Formula, Space group, Theory, Energy offset ΔE to the next same-spin valence band [eV]
PuP5 (plutonium phosphide), P2_1/m, r2SCAN, 0.16